Simulation summary

NbRu2Ag intermetallic (P4/mmm, No. 123) by PBEsol -> density of states within about 0.2 eV of the Fermi level 0.921 states/eV per atom, mean Fermi velocity 3.598 10⁵ m/s
PtTi4Al5 intermetallic (P4/m, No. 83), +2.4% uniaxial strain along [001] by BLYP -> density of states within about 0.2 eV of the Fermi level 0.608 states/eV per atom